Computed values

We ran scalar-relativistic r2SCAN on a single gas-phase pair of neutral Ne and Cd atoms (lowest state found, positive when the dipole vector (− to +) points toward Cd) and found that its dipole moment (1.8 Å apart) is -2.69 D, its dipole moment (2 Å apart) is -2.07 D, its dipole moment (2.2 Å apart) is -1.54 D, its dipole moment (2.4 Å apart) is -1.11 D, its dipole moment (2.6 Å apart) is -0.77 D and its dipole moment (2.8 Å apart) is -0.53 D.
When an O atom (bonded to 1 In, 1 Ga and 1 Zn; 3.16 Å from the defect) at an O vacancy (charge +2; the missing O was bonded to 1 In, 2 Ga and 1 Zn; nearest metals Ga at 2.1 Å, Ga at 2.2 Å, In at 2.5 Å, Zn at 2.8 Å and Ga at 3.7 Å) in low-density non-crystalline InGaZnO4 (mass density 5.53 g/cm³) is calculated with HSE06 on r2SCAN geometries (remark: such values missed their lab check; a learned potential made the glass), the quadrupole coupling C_Q of ¹⁷O is 5.68 MHz.
When the first intermediate in the aqueous cleavage of the Si-N bond of SiF3-NHSiH3 (a cluster model of silicon nitride) by HF2⁻ with NH4⁺ (3 further explicit waters, etchant at 1 mol/L, its parts already together, associative path; at this point: adduct) is calculated with B3LYP-D4/C-PCM, the Si-N distance (bond to the leaving group) is 1.728 Å.
We ran r²SCAN on a Zn atom (with a share of the trapped electrons; neighbours O at 2.02, 2.10 and 2.18 Å; nearest metal Zn at 2.57 Å; 1.58 Å from the defect) at an O vacancy (charge 0; the missing O was bonded to 2 In and 2 Zn; nearest metals Zn at 1.6 Å, Zn at 1.9 Å, In at 2.1 Å, In at 2.5 Å and Ga at 3.4 Å) in amorphous phase of In-Ga-Zn-O with 2:1:1 cation stoichiometry (remark: a learned potential made the glass) and found that its gain of s electrons in the atom's sphere (relative to the same atom without the defect) is 0.08.
When cubic tantalum metal (Ta) in Im-3m (under [100] uniaxial tensile stress) is calculated with r²SCAN, the strain energy (at 1% tensile strain) is 0.8 meV/atom, the strain energy (at 2.5% tensile strain) is 4.7 meV/atom, the strain energy (at 5% tensile strain) is 18.8 meV/atom, the strain energy (at 7.5% tensile strain) is 40.4 meV/atom, the strain energy (at 10% tensile strain) is 67.1 meV/atom and the strain energy (at 12.5% tensile strain) is 98.1 meV/atom.
When AlO* on Mo(321) is calculated with r2SCAN+rVV10//rev-vdW-DF2 (remark: the same calculation in rev-vdW-DF2 missed its lab check), the formation energy (against Al(s), H2O(g) and H2(g)) is -3.39 eV.
We ran PW6B95-D3(BJ)//ωB97X-D3(BJ) on the vapor-phase ligand metathesis of TaF5 with Al(CH3)3 giving Ta(CH3)F4 and Al(CH3)2F (remark: not checked against measurements) and found that its reaction enthalpy at 298 K is -38.7 kJ/mol.
We ran PBEsol + Boltzmann transport with a constant mean free path on LiSr2Ge3 in Pnnm (r2SCAN structure, axes c < a < b) (remark: the same calculation in r2SCAN missed its lab check; so anisotropic that a polycrystal's value can lie far from the mean; numerically unsure, as it hardly conducts in one direction) and found that its apparent carrier density from the size of the mean Hall coefficient at 295 K is 0.547 ×10²² cm⁻³.
When the (10-11)[1-210] symmetrical tilt boundary in hexagonal close-packed zirconium is calculated with r²SCAN (remark: this method missed its lab check), the grain boundary energy is 0.104 J/m² and the excess volume per area is 0.06 Å.
When CaCoSi in P4/nmm (r2SCAN structure) is calculated with r²SCAN (remark: without dispersion, so weakly bound layers or chains may lie too far apart), the mean Fermi velocity is 4.94 ×10⁵ m/s.
We ran HSE on O-site F (FO) in alpha-aluminium oxide (charge 0, spin 1/2, about C2 symmetry, nucleus: O with 4 Al at 1.86 to 1.99 Å, 1.89 Å from the atom with the most spin, mean of 2 alike) (remark: this charge is never the stable one) and found that its principal ¹⁷O hyperfine value (smallest in size) is -39.1 MHz, its principal ¹⁷O hyperfine value (middle in size) is -39.1 MHz, its principal ¹⁷O hyperfine value (largest in size) is -45.0 MHz and its core-polarization part of the isotropic ¹⁷O hyperfine coupling is 0.59 MHz.
We ran PBEsol on r2SCAN geometries on an extra Mo atom in amorphous SiOₓ with x = 1.5 (charge +2, Fermi level at mid-gap, mean over cells' lowest sites) (remark: not checked against measurements; the glass is a bond-switching model; the glass settled further in some cells; this method may prefer other sites) and found that its solution energy (against bulk Mo) is 6.48 eV and its solution energy (against a free Mo atom) is -0.63 eV.
When MoCl5 adsorbed on amorphous HfO2 film surface with an areal OH density of 6.7/nm² (simulation cell cross-section 1.19 nm²) is calculated with transition-state theory on rev-vdW-DF2//r2SCAN+rVV10 (remark: not checked against measurements; includes a rearrangement of the surface; one patch of a glass that a learned potential made), the Arrhenius activation energy of molecular desorption (250 °C) is 2.35 eV, the log10 of the rate constant of molecular desorption in s⁻¹ (150 °C) is -10.1, the log10 of the rate constant of molecular desorption in s⁻¹ (250 °C) is -4.7, the log10 of the rate constant of molecular desorption in s⁻¹ (350 °C) is -1.0 and the log10 of the rate constant of molecular desorption in s⁻¹ (450 °C) is 1.6.
We ran B2GP-PLYP-D3(BJ)//ωB97X-D3(BJ) on the gas-phase dissociative ionization e⁻ + SiF4(NHMe2) → SiF4⁺ + HNMe2 + 2 e⁻ (remark: not checked against measurements) and found that its thermochemical threshold energy at 0 K is 15.87 eV.
When Ni on pristine free-standing 1L h-BN (single atom) is calculated with RPBE on r2SCAN+rVV10 geometries (remark: the same calculation in r2SCAN+rVV10 missed its lab check), the binding energy (at its deepest site, against the free atom, positive if bound) is 0.43 eV and the energy relative to the free atom (at the transition state for passing through) is 4.52 eV.
When SiH4 on dehydrated amorphous SiO2 with strained, exposed Si and 1.4 free OH/nm² (undissociated, 0.69 molecules/nm²) is calculated with RPBE-D3//r2SCAN+rVV10 (remark: the same calculation in r2SCAN+rVV10 missed its lab check; one small patch, and a learned potential made the glass; the surface is metastable, as it has a lower form; at best metastable, as a reacted form is lower in r2SCAN+rVV10), the adsorption energy (negative if bound) is -0.23 eV.
We ran r²SCAN on a Si dangling bond (backed by two Ge and one Si) with added CH3 near the interface of HfO2/SiO2 on Si0.75Ge0.25(001) strained to Si (0.6 Å into the Si0.75Ge0.25 from interface 4, the lower (001) face of Si0.75Ge0.25 against SiO2) (remark: one site in one model; this method missed its lab check) and found that its C-H bond length (charge state 0) is 1.080 Å, its harmonic C-H stretch wavenumber (charge state 0) is 3208 cm-1, its anharmonic C-H stretch wavenumber (charge state 0) is 3095 cm-1, its harmonic C-D stretch wavenumber (charge state 0) is 2355 cm-1 and its anharmonic C-D stretch wavenumber (charge state 0) is 2294 cm-1.
We ran RPBE on interstitial N at the coincidence interface of Al3Sc(111) with N-terminated TiN(111) (solute coverage 1 atom per 0.87 nm², 1:4 coincidence cell, 0° rotation, TiN strained -3.4% and -3.4%) (remark: the same calculation in r2SCAN missed its lab check; an idealized interface, with no sites tried inside the TiN; the conductor would break within itself first) and found that its Rice-Wang change in the work of separation per solute atom (negative if embrittling) (solute on the Al3Sc fracture surface) is -0.55 eV.
We ran ωB97M-V without VV10//ωB97X-D3(BJ) on gaseous W(NO) (name: nitrosyltungsten) (remark: a ground state's spin is unsure; spin-contaminated) and found that its dipole moment is 5.19 D.
We ran r2SCAN+rVV10 on hydroxylated wurtzite ZnO(0001) with 5.6 bridging OH per nm², after replacing 1.8 OH per nm² by Cl (1.08 nm^2 surface supercell) (remark: a rebuilt layer, which a real surface needn't reach; the polar slab has an unscreened field) and found that its mean Bader charge (added Cl bonded to 2 Zn) is -0.69 e and its mean Cl-Zn bond length (added Cl bonded to 2 Zn) is 2.486 Å.
When an In atom (bonded to 5 O at 2.06 to 2.19 Å) in amorphous phase of In-Ga-Zn-O with 2:2:1 cation stoichiometry (defect-free, melt-quenched sample 6) is calculated with LAK on r2SCAN geometries (remark: such values missed their lab check, which had only other elements; a learned potential made the glass), the quadrupole coupling C_Q of ¹¹⁵In is 206 MHz.
We ran r2SCAN+rVV10 on one Pt adatom on unsupported graphene with one missing C atom, under 4% biaxial tension (at its adsorption site) and found that its Bader charge of Pt is 0.36 e, its Hirshfeld moment of Pt is 0.00 μB, its net spin moment is 0 μB and its shortest Pt-C distance is 1.91 Å.
When a Si atom (in C3H9Si; bonded to 3 C, and to Si of the surface) of reacted SiMe3Cl (split into C3H9Si (on Si and Ti) and Cl (on Ti)) on pristine (001) facet of C54-type TiSi2 (coverage 0.64 × 10¹⁴ cm⁻²) is calculated with r2SCAN+rVV10 (remark: the thin slab distorts; the surface is metastable, as it has a lower form; other products may be lower), the shortest bond length Si-C is 1.88 Å, the longest bond length Si-C is 1.90 Å, the bond length Si-Si (to the surface) is 2.36 Å and the height above the adsorbate-free surface's top heavy atom is 2.4 Å.
When Ga-site B (BGa) in gallium(III) nitride (GaN) (Δμi = 0 for all elements, relative to the elemental phases) is calculated with HSE (remark: not checked against measurements), the formation energy with Fermi level in mid gap is 0.58 eV, the most stable charge with Fermi level in mid gap is 0.00 e and the formation energy with Fermi level at valence band top (charge 0) is 0.58 eV.
When Si(nPr)Cl3 adsorbed on bare θ-TaN(0001), ending in Ta (undissociated, 1.12 molecules/nm²) is calculated with r2SCAN+rVV10 (remark: the surface is metastable, as it has a lower form; at best metastable, as a reacted form is lower in r2SCAN+rVV10), the deformation energy of the surface is 0.09 eV, the deformation energy of the adsorbate is 0.08 eV, the interaction energy of the deformed adsorbate and surface is -1.13 eV and the nonlocal dispersion term of the adsorption energy is -0.65 eV.
We ran optB88-vdW//rev-vdW-DF2 on the reaction Al(Me-amd)* → Al* + Me-amd* on Al/Co-terminated CoAl(110) (Me-amd: N,N'-dimethylacetamidinate) (remark: this method puts whole depositions too far uphill) and found that its reaction energy (each species adsorbed separately) is 0.68 eV.
When the reaction Ni(cyclo[C(CHCH3)CHCHCHCH])(EtCp)* → Ni(EtCp)* + cyclo[C(CHCH3)CHCHCHCH]* on Ni/Si-terminated NiSi(111) is calculated with RPBE//rev-vdW-DF2 (remark: the barrier may be far too high, as the path may not begin at the reactant's lowest pose; the top lies below the separated reactants or products), the activation barrier from the adsorbed reactant is -0.03 eV.
When the Ge–Si complex (Ge_Si–Si_i) in elemental silicon (Si) (charge -1, spin 1/2, about Cs symmetry, nucleus: Si with 4 Si at 2.34 to 2.36 Å, 5.05 Å from the atom with the most spin, mean of 2 alike) is calculated with HSE (remark: probably depends on the cell's size; sensitive to the k-mesh; the isotropic part lacks core polarization), the isotropic ²⁹Si hyperfine coupling a is -38.9 MHz and the axial ²⁹Si hyperfine coupling b (A∥ = a + 2b) is -0.41 MHz.
We ran r2SCAN+rVV10 on the reaction C2H2(g) → C2H2* (addition to dangling bonds; one C atom bonds to each site) at an atom of a step's edge and a top atom bonded to it (bare C and bare Si) on otherwise H-covered 4H-SiC(0001) with bilayer steps (2.62 nm² cell) and found that its C-C distance at the transition state (a bond that the reaction forms) is 2.72 Å, its C-Si distance at the transition state (a bond that the reaction forms) is 2.11 Å and its lower bound on the transition state's imaginary frequency is 189 cm-1.
When the reaction AlMe2(OiPr) → AlMe(OiPr)* + Me* (AlMe2(OiPr) = isopropoxodimethylaluminium) at a full inhibitor layer of butanethiol (bound by BuSH → C4H9S* + ½ H2; 5.7 per nm²), less one molecule per cell, on Ru (0001), bare (simulation cell cross-section 1.57 nm²) is calculated with r2SCAN+rVV10, the Bader charge of the reacting Al atom at the transition state is 2.25 e and the Bader charge of the reacting C atom at the transition state is -0.31 e.
We ran PBEsol + Kubo-Greenwood on Rh lattice sites left vacant at random in cubic rhodium aluminide (RhAl) in Pm-3m (c = 2.8/100 per lattice site, or 6% relative to Rh sites only, static ions, directional average) (remark: not checked against measurements; the extrapolation to zero broadening is over 20% unsure) and found that its residual resistivity is 35.4 μΩ cm and its residual resistivity per defect concentration is 13 μΩ cm per % of sites.
When gaseous [GaI3]2 (name: gallium triiodide dimer) is calculated with r2SCAN-D4//ωB97X-D3(BJ) (remark: not checked against measurements; probably a little low, as the bonds to iodine come out too short), the vertical electron affinity is 1.87 eV and the anion vertical detachment energy (the anion is rearranged) is 4.16 eV.